- C4H24Cl2N8NiO8Te4 (space group P-1): rVV10 ΔE<sub>f</sub> -0.24 eV/atom
- orthorhombic Cd<sub>2</sub>FeHgTe<sub>4</sub> (space group Pmm2): r²SCAN ΔE<sub>f</sub> -0.31 eV/atom